Calculated properties

Q: What does r²SCAN+rVV10 give for K2LaPuSe4 (space group P2/m)?
A: The formation energy is -1.97 eV per atom.